Simulation summary

Within DFT (PBE), Mg2 S3 Se1 Zn2 in Pm is found to have a mean atomic volume of 22.5 Å3/atom. Within BLYP+D3(BJ), Cd1 Mg2 Se4 Zn1 in P3m1 is found to have a CBM effective mass of 0.14 m₀. Ge1 N4 Si1 Zn2 in Pc (-1.5% uniaxial strain along [001], other dimensions held) was studied in DFT-LDA, where its CBM effective mass equals 0.27 m₀. Within DFT (PBEsol), Cd1 O8 Si1 Sn1 Zn3 in R3m (remark: doubtful) is found to have an ε(0) of 18.2. Within DFT (PBEsol), a sheet of SnSe is found to have an electron affinity χ of 3.48 eV. Within DFT (PBE), ordered Sc0.5In0.5N in P-3m1 is found to have a mean atomic volume of 12.3 Å3/atom. Within DFT (PBEsol), Hf1 Mo1 N2 in P-6m2 (+1% biaxial strain in the (11-20) plane) is found to have a density of states within about 0.2 eV of the Fermi energy of 0.610 states/eV per atom, an E(ε) − E(0) of 3.179 meV per atom and an average of the two in-plane principal stresses (tension taken as positive) of 5.085 GPa. In2GaN3 in P3m1 was studied in r2SCAN+D4, where its calculated band gap equals 0.28 eV. Ca1 F2 in Pmc21 (+2.25% shear strain between [100] and [010]) was studied in HSE06@PBE, where its calculated band gap equals 8.61 eV. Experiment gives unstrained Ca1 F2 (Fm-3m) a band gap of 12.0 eV (298 K). Within DFT (PBE), C2 Ir2 Zn1 in I4/mmm is found to have a ρ_calc of 13.02 g/cm^3, an avg. NN distance rNN of 2.202 Å, a cell parameter a of 3.323 Å, a c of 10.95 Å and a ⟨dNN⟩ (C site, 8-fold coordination) of 2.200 Å. Within PBE+D3(BJ), MgAl2SiO6 in P-3m1 (+1.5% biaxial strain in the (0001) plane) is found to have a mh* (harmonic average over directions) of 1.304 m₀, an E(ε) − E(0) of 5.858 meV per atom and an average of the two in-plane principal stresses (tension taken as positive) of 6.038 GPa. Ni1 Si4 Ti3 in Pm (+1.5% uniaxial strain along [001]) was studied in DFT-LDA, where its density of states within about 0.2 eV of the Fermi energy equals 0.534 states/eV per atom, its E(ε) − E(0) equals 0.692 meV per atom and its uniaxial stress σ (positive in tension) equals 0.748 GPa.